First-principles data

At the RPBE level, diffusion of the pair of substitutional W and a vacancy on Al sites along the Σ3 (112)[1-10] symmetric tilt grain boundary in CsCl-type IrAl (remark: not checked against measurements; may depend on the cell's width; not relaxed in its magnetic state) shows a segregation energy from the same defect in bulk IrAl (negative if bound) of -0.68 eV.

According to ωB97X-D3(BJ), an intermediate of the gas-phase ligand exchange Ta(N(CH3)2)5 + AlH(CH3)2 → TaH(N(CH3)2)4 + Al(N(CH3)2)(CH3)2 (singlet spin state, old bonds retained alongside the new) has an entropy at 298 K and 1 bar relative to the separated reactants of -211.2 J/(mol K) and a total Hirshfeld charge on the first reactant's atoms of 0.15 e.

At the PBEsol ΔSCF on r²SCAN+rVV10 geometries level, a Cl atom (in ClH2Si; bonded to Si) of reacted SiH2Cl2 (split into ClH2Si (on O) and Cl (on Al)) on bare amorphous Al2O3 (coverage 0.90 per nm²) (remark: not checked against measurements; one small patch, and a learned potential made the glass; other products may be lower) shows a core-level Cl 2p3/2 binding-energy shift (relative to Cl bonded to Si in gaseous SiH2Cl2) of -0.54 eV.

At the HSE06 on r²SCAN geometries level, an O atom (bonded to 3 In at 2.03 to 2.13 Å) in amorphous phase of In-Ga-Zn-O with 3:1:1 cation stoichiometry (defect-free quenched configuration #8) (remark: such values missed their lab check; a learned potential made the glass) shows a quadrupole coupling C_Q of ¹⁷O of 6.13 MHz.